Calculated properties

YTaSe3S3 [Pm]; PBE+D3(BJ); energy relative to the composition-weighted average of YTaS6 and YTaSe6 in their Pm forms: 18.32 meV/atom
TaMoN2, (10-10) thin film, about 7 Å thick, with As for the outermost N; PW91; electron work function: 4.87 eV
Hf2TiNb3N6 [P3m1]; PBE; formation energy: -1.34 eV/atom
monoclinic CoGe; PBE (remark: doubtful: it includes the strain energy of another functional's geometry); formation energy: -0.21 eV/atom